Simulation summary

When trigonal TeSe₂ (P3̄) is calculated with HSE06, the calculated smallest valence-to-conduction band separation at the same k-point is 0.75 eV.